{"compound": "Ag3 Sn1 Te4", "space_group": "Pmn21", "method": "r²SCAN+rVV10", "atomic volume [A^3/atom]": 32.1}
{"compound": "Br6 Cs2 K3 Rb1", "space_group": "C2/m", "method": "r²SCAN+rVV10", "5p-projected electron count per Cs site in the occupied bands": 6.0, "barycentre of the filled part of the Cs 5p band referenced to the valence band edge Ev [eV]": -6.31, "4p-projected electron count per Rb site in the occupied bands": 6.0, "barycentre of the filled part of the Rb 4p band referenced to the valence band edge Ev [eV]": -8.89, "3p-projected electron count per K site in the occupied bands": 6.0, "barycentre of the filled part of the K 3p band referenced to the valence band edge Ev [eV]": -11.44}